[r²SCAN] intermetallic TiCuGaAl in Pmmm: mean interband ε2 from 800 to 2500 nm = 21
[r²SCAN] Nb₂Te₂S in P2₁/m: mean interband ε2 from 800 to 2500 nm = 13
[r²SCAN] intermetallic Ca₃Mg₄Sn₄ in Immm: mean interband ε2 from 800 to 2500 nm = 4.8
[r2SCAN+rVV10] zirconium niobium telluride (ZrNbTe₄) in C2/m: mean interband ε2 from 800 to 2500 nm = 17
[r²SCAN] Sc3HfSi8 in Pmm2: mean interband ε2 from 800 to 2500 nm = 29
[r2SCAN+rVV10] barium tin iodide (Ba₅SnI₄) in I4/m: mean interband ε2 from 800 to 2500 nm = 3.6
[r²SCAN] yttrium platinum germanide (Y₂PtGe₂) in P4/mbm: mean interband ε2 from 800 to 2500 nm = 20
[r²SCAN] intermetallic AgAu₂Zn₃ in Cmmm: mean interband ε2 from 800 to 2500 nm = 22
[r²SCAN] palladium indium telluride (Pd₈In₂Te) in P4/mmm: mean interband ε2 from 800 to 2500 nm = 55
[r²SCAN] zirconium tungsten antimonide (Zr₁₀WSb₅) in I422: mean interband ε2 from 800 to 2500 nm = 40
[r²SCAN] intermetallic RhPt₅Zn₄ in P4/mmm: mean interband ε2 from 800 to 2500 nm = 44
[r²SCAN] intermetallic Y₃In₂Al₄ in C2/m: mean interband ε2 from 800 to 2500 nm = 25